First-principles data

Ru3Al (P63/mmc) by r2SCAN -> net magnetization 0.48 μB/atom
CoNiAl2(331) (Fm-3m) by r2SCAN -> vacuum work function 4.75 eV
NbNi6As (Pm-3m) by r2SCAN -> mean atomic volume 11.7 Å3/atom
ruthenarsenite (RuAs), (011) face by RPBE -> E_ads(H) from RPBE -0.10 eV
OsIr3 (Pm-3m) by r²SCAN+rVV10 -> net magnetization 0.00 μB/atom
LuZnGaO4 (P21/c) by HSE06 -> net magnetization 0.00 μB/atom
Cs2MnSe2 (P42/m) by r²SCAN+rVV10 -> density ρ 3.53 g cm⁻³, E_hull (compound itself excluded from the hull) 83 meV atom⁻¹, cohesive energy Ec 3.32 eV atom⁻¹
Pb2Mg31Zr15O64 (Pm) by r2SCAN -> density ρ 4.04 g cm⁻³, E_hull (compound itself excluded from the hull) 114 meV atom⁻¹, cohesive energy Ec 5.99 eV atom⁻¹
NdB6 (Pm-3m), temperature: 1600 by PET-OMat corrected by r²SCAN -> maximum minus minimum axial CTE (300–1600 K, MD with a DFT-corrected MLIP) 0.0 ppm/°C
MgAgAs-type PrNiBi(210), non-spin-polarized by r²SCAN+rVV10 -> surface energy per unit area 1.33 J/m²
Mg8Ta3NbN12 (P1) by r2SCAN -> net magnetization 0.00 μB/atom
tetragonal Ba2YCu3O6 by r2SCAN (remark: the magnetic order is undecided) -> site magnetic moment (max.) 0.19 Bohr magnetons, magnetic polarization J 0.00 T, absolute spin polarisation at the Fermi level 0.00 %, ferromagnetic stabilization energy relative to the lowest competing magnetic order -3 meV per magnetic atom [lab value: ordered moment 0.64 μB (tetragonal, for Cu, Cu(2) plane site, neutron diffraction)]